Calculated properties

With r2SCAN, we obtain for Sn2Sb2O7 (space group C2/m) a heat of formation of -1.35 eV/atom.
Calculations on C10H12Cl2CuN4O2 (space group #2) with r2SCAN+D3(BJ) yield a heat of formation of -0.24 eV/atom.